First-principles data

Li2PaBr6 in P-31m / r2SCAN+rVV10 shifted to the HSE06 gap / onset of direct absorption at 1 per μm 3.38 eV / theoretical onset above band gap 0.05 eV / onset of direct absorption at 10 per μm 5.89 eV / direct absorption at 589 nm 0.00 per μm / efficiency of an ideal solar cell 0.5 μm thick by direct absorption 0.4 %
Ni2Zr4H9 in P-1 / r²SCAN / mean interband ε2 from 800 to 2500 nm 31
MnLiH4P4O14 in P-1 / r2SCAN+U+rVV10 shifted to the HSE06 gap / onset of direct absorption at 1 per μm 4.52 eV / theoretical onset above band gap 0.54 eV / onset of direct absorption at 10 per μm 5.44 eV / direct absorption at 589 nm 0.00 per μm / efficiency of an ideal solar cell 0.5 μm thick by direct absorption 0.0 %
TbCl2F in C2/c / r²SCAN / electron density of states mass 3.5 m_e / effective density of conduction states at 300 K 1.7e+20 per cm³ / distance to the next conduction band 0.06 eV / hole mass 2.1 m_e / hole density of states mass 6.0 m_e / effective density of valence states at 300 K 3.7e+20 per cm³
Zn3Cu2Mg4 in C2/m / r²SCAN / mean Bader charge (Mg) 1.47 e / mean Bader charge (Cu) -1.54 e / mean Bader charge (Zn) -0.94 e
In3Zr7 in C2/m / r²SCAN / volume 22.4 Å³/atom
Y3Cu2Au4 in C2/m / r²SCAN / states at the Fermi level 0.55 per eV per atom
InGaF4 in C2/c / r²SCAN / mean Bader basin volume (In) 30.1 Å³ / mean Bader basin volume (Ga) 6.6 Å³ / mean Bader basin volume (F) 14.2 Å³
Nb5TaTi2 in I4/mmm / r²SCAN / states at Fermi level with spin-orbit coupling 1.34 per eV per atom / cohesive energy with spin-orbit coupling 6.03 eV/atom
Pt2TiMgSr in I-4m2 / r²SCAN / colour CIELAB (L*) 72 / colour CIELAB (a*) 6 / colour CIELAB (b*) -6 / colour CIELAB (C*) 8
Mo6W3NbTa2 in Immm / r²SCAN / nearest neighbours (W–Mo) 2.75 Å / nearest neighbours (Nb–Mo) 2.76 Å / nearest neighbours (Ta–Mo) 2.76 Å
Tl5Ba6 in Immm / r²SCAN / magnetisation 0.027 T / spin polarisation at Fermi level -79 %
CdSb2S3Br2 in C2/m / r2SCAN+rVV10 / mean Bader charge (Cd) 1.05 e / mean Bader charge (Sb) 1.28 e / mean Bader charge (S) -0.82 e / mean Bader charge (Br) -0.58 e
Mg8Ga3Ge2 in Cmmm / r²SCAN / bulk modulus 51 GPa
Ru2YGe2B in P4/mmm / r²SCAN / interband ε2 (3 eV) 13 / interband ε2 (5 eV) 12
MnPd4In3 in P4/mmm / r²SCAN / states at the Fermi level 0.38 per eV per atom